DFT results

- oxygen vacancy with an added fluorine atom near the interface of monoclinic HfO₂(001) deposited on amorphous SiO₂, 0.6 Å into the amorphous SiO2 from interface 1: r²SCAN (remark: one site in one model; a metastable level in HSE06; the same calculation in HSE06 missed its lab check) E(+1/0) − Ev, m-HfO₂ 4.51 eV